{"compound": "Pt5Pd3", "space_group": "R-3m", "system": "neutral Pt vacancy (site 1 of 3), 32-atom cell, Pd-rich", "method": "MACE-MPA-0 (machine-learned potential)", "formation energy [eV]": 1.15}
{"compound": "Pd₃AgCu₂", "space_group": "#123", "system": "V_Ag⁰ center, 24-atom supercell, referenced to the pure elements", "method": "DFT (PBEsol)", "formation energy [eV]": 1.79}
{"compound": "InGaAl₄As₆", "space_group": "#156", "system": "V_As⁰ center (site 3 of 6), 48-atom supercell, referenced to the pure elements", "method": "r²SCAN+D3(BJ)", "formation energy [eV]": 4.43}
{"compound": "Ta₂NbMoB₄", "space_group": "#38", "system": "Hᵢ⁰ center, 24-atom supercell, referenced to the pure elements", "method": "PBEsol+SOC", "formation energy [eV]": 0.70}
{"compound": "CaMo₂Ge₂C", "space_group": "#123", "system": "Ca_Mo⁰ center, 24-atom supercell, referenced to the pure elements", "method": "N12", "remark": "doubtful: it includes the strain energy of another functional's geometry", "formation energy [eV]": 2.01}
{"compound": "RbMnI₃", "space_group": "#2", "system": "V_I⁰ center (2-fold site), 30-atom supercell, referenced to the pure elements", "method": "DFT (r2SCAN)", "remark": "doubtful: it includes the strain energy of another functional's geometry", "formation energy [eV]": 3.02}
{"compound": "Ta₂NbW₄", "space_group": "#8", "system": "V_W⁰ center (site 3 of 4), 28-atom supercell, referenced to the pure elements", "method": "DFT (PBEsol)", "formation energy [eV]": 4.12}
{"compound": "Sc2TiGa9", "space_group": "P4/mmm", "system": "neutral Sc interstitial, 24-atom cell, from the pure elements", "method": "hybrid DFT (HSE06)", "remark": "doubtful: it includes the strain energy of another functional's geometry", "formation energy [eV]": 3.15}
{"compound": "Au₂Bi₃", "space_group": "#194", "system": "V_Bi⁰ center (6-fold site), Au-rich case, periodic cell with 30 atoms", "method": "r²SCAN+SOC", "remark": "doubtful: it includes the strain energy of another functional's geometry", "formation energy [eV]": 0.69}
{"compound": "Cd2HgS3", "space_group": "P3m1", "system": "neutral Hg-on-Cd antisite (site 2 of 2), 24-atom cell, from the pure elements", "method": "DFT (PBEsol)", "formation energy [eV]": 0.90}
{"compound": "Cd2Zn3S3Se2", "space_group": "Cm", "system": "neutral S vacancy (next to 1 Cd and 3 Zn), 30-atom cell, from the pure elements", "method": "DFT (r2SCAN)", "formation energy [eV]": 3.48}
{"compound": "WPdNi₂Ge₂", "space_group": "#99", "system": "Bᵢ⁰ center, 24-atom supercell, referenced to the pure elements", "method": "hybrid DFT (HSE06)", "remark": "doubtful: it includes the strain energy of another functional's geometry", "formation energy [eV]": 0.63}
{"compound": "Nb5In", "space_group": "P4/mmm", "system": "neutral In vacancy, 24-atom cell, In-rich", "method": "r²SCAN+D3(BJ)-ATM", "formation energy [eV]": 2.84}
{"compound": "Sn₂Si₄C₃Ge₃", "space_group": "#1", "system": "V_Si⁰ center (site 4 of 4), 24-atom supercell, referenced to the pure elements", "method": "DFT (r2SCAN)", "formation energy [eV]": -0.19}
{"compound": "In₄Ga₃AlSe₈", "space_group": "#111", "system": "V_In⁰ center, 32-atom supercell, referenced to the pure elements", "method": "PET-MAD-S 1.6 (machine-learned potential)", "remark": "doubtful: the cells may differ in a second way, such as a distortion that only some of them made, so their differences needn't come from the stated change", "formation energy [eV]": 0.62}
{"compound": "TaNb₄C₅", "space_group": "#166", "system": "Ta_Nb⁰ center (site 1 of 2), 40-atom supercell, referenced to the pure elements", "method": "DFT (PBEsol)", "formation energy [eV]": -0.11}
{"compound": "WMoCuAl₉", "space_group": "#149", "system": "Mo_Al⁰ center (site 2 of 4), 36-atom supercell, referenced to the pure elements", "method": "DFT (r2SCAN)", "formation energy [eV]": -0.26}
{"compound": "Ir₂Rh", "space_group": "#123", "system": "Ir_Rh⁰ center, Ir-rich case, periodic cell with 54 atoms", "method": "MACE-MPA-0 (machine-learned potential)", "formation energy [eV]": -0.05}
{"compound": "K₃NaZn₂Sn₂", "space_group": "#6", "system": "V_Na⁰ center, 32-atom supercell, referenced to the pure elements", "method": "MACE-MPA-0+D3(BJ) (machine-learned potential)", "formation energy [eV]": 0.82}
{"compound": "In₂Ga₅AlP₈", "space_group": "#156", "system": "V_Ga⁰ center (site 4 of 5), 48-atom supercell, referenced to the pure elements", "method": "PET-OMat-S (machine-learned potential)", "formation energy [eV]": 4.12}
{"compound": "Ge₂Si₅", "space_group": "#119", "system": "V_Ge⁰ center (site 1 of 2), Ge-rich case, periodic cell with 70 atoms", "method": "DFT (PBEsol)", "formation energy [eV]": 2.90}
{"compound": "Sr₂CrTaO₆", "space_group": "#87", "system": "V_O⁰ center (4-fold site), 30-atom supercell, referenced to the pure elements", "method": "r²SCAN+rVV10", "remark": "not the ground state; doubtful: it includes the strain energy of another functional's geometry", "formation energy [eV]": 6.31}
{"compound": "Co3Sn7", "space_group": "Im-3m", "system": "neutral Sn vacancy (7-fold site), 40-atom cell, Co-rich", "method": "DFT-LDA", "remark": "doubtful: it includes the strain energy of another functional's geometry", "formation energy [eV]": 0.40}
{"compound": "Cs3H2F", "space_group": "P-3m1", "system": "neutral Li interstitial, 24-atom cell, from the pure elements", "method": "r²SCAN+D3(BJ)-ATM", "formation energy [eV]": 1.08}